Simulation summary

Q: What does r²SCAN+rVV10 give for rutile TiO2 with 1 Hf for Ti in 8 formula units ((001) film at -2% biaxial strain, space group C2/m, the ideal rutile cell's axes a ≤ b) (remark: this method missed its lab check; r2SCAN+rVV10 missed a lab check of how strain shifts anatase's soft mode; undoped rutile TiO2 comes out much too soft)?
A: The ω_soft (E ∥ a) is 50 cm-1, the ω_soft (E ∥ b) is 50 cm-1, the frequency of the c-polarised soft phonon is 50 cm-1, the soft-mode share of the a-axis lattice permittivity is 0.39, the Δε_soft/ε_ion along b is 0.39 and the soft-mode fraction of the ionic dielectric constant along c is 0.12.

Q: What does optB88-vdW//r²SCAN+rVV10 give for the reaction [C2H2N3]* + Mo(CO)6 → [C2H2N3]Mo(CO)5* + CO at a full inhibitor layer of 1,2,4-triazole (bound by triazole + NH2* → C2H2N3* + NH3; 3.4 per nm²) on amorphous Si3N4 with surface densities of 4.3 NH2 and 4.3 NH per nm² (1.16 nm² supercell) (remark: not checked against measurements; its edge-sharing tetrahedra may be unusually reactive; one patch of a glass that a learned potential made; the slab has a lower form)?
A: The energy of the transition state with respect to the separated reactants is 0.47 eV, the activation energy from the adsorbed state is 1.27 eV, the energy of the adsorbed products relative to the separated reactants is -0.23 eV and the reaction energy between isolated reactants and isolated products is 0.00 eV.